Computed values

With r²SCAN+rVV10, we obtain for the reaction BH3(g) → BH2* + H* (dissociative adsorption) at the two atoms of the upper terrace's last dimer (bare Si and bare Si) on clean Si(001)-2×1 with rebonded SB steps (4.73 nm² cell) (remark: the steps were kept buckled, though a level form with spins is lower in some methods) a transition-state interatomic distance of the B–Si bond made in the reaction of 1.97 angstrom, a transition-state interatomic distance of the H–Si bond made in the reaction of 1.52 angstrom, a R(B-H) in the transition-state geometry, bond broken of 1.98 angstrom and a lower bound on the imaginary vibrational wavenumber of the transition state of 255 1/cm.